r²SCAN+rVV10 run on Cs6 Mn1 Te4 (space group P6_3mc) finished: total magnetic moment per atom = 0.45 μ_B/atom